Simulation summary

## CoSi2 in Fm-3m, dissolved Bi, rich limits set by the pure elements or spontaneous vacancies, ignoring other compounds
r2SCAN meta-GGA results
remark: this method missed its lab check; this route is in doubt
equilibrium E_a for Si-vacancy-assisted diffusion from the ground-state site, Co-rich: 2.28 eV
Si-rich equilibrium activation enthalpy of diffusion via V_Si, with its most stable site as the zero of energy: 2.90 eV

## NiSi₂ (nickel disilicide) in #225, Pt impurity, rich limits set by the pure elements or spontaneous vacancies, ignoring other compounds
optB86b-vdW on r²SCAN geometries results
remark: the same calculation in r2SCAN missed its lab check; may not be converged with the cell's size; this route is in doubt
equilibrium E_a for Si-vacancy-assisted diffusion from the ground-state site, Ni-rich: 2.01 eV
Si-rich equilibrium activation enthalpy of diffusion via V_Si, with its most stable site as the zero of energy: 2.50 eV